Calculated properties

Within collision-limit rate theory on r2SCAN-D4//ωB97X-D3(BJ), gas-phase ligand exchange between WH$_{3}$Br$_{2}$ and BH$_{3}$ to form WH$_{4}$Br and BH$_{2}$Br (remark: not checked against measurements; no saddle was found, and the real rate may be far lower; one step's saddle wasn't found in DFT; the pair may be trapped as a complex; strong spin-orbit coupling is left out) is found to have a log10 k$_{∞}$ at 100 °C (upper limit, k$_{∞}$ in cm³ molecule⁻¹ s⁻¹) of -18.1, a log10 k$_{∞}$ at 200 °C (upper limit, k$_{∞}$ in cm³ molecule⁻¹ s⁻¹) of -16.0, a log10 k$_{∞}$ at 300 °C (upper limit, k$_{∞}$ in cm³ molecule⁻¹ s⁻¹) of -14.6 and a log10 k$_{∞}$ at 400 °C (upper limit, k$_{∞}$ in cm³ molecule⁻¹ s⁻¹) of -13.6.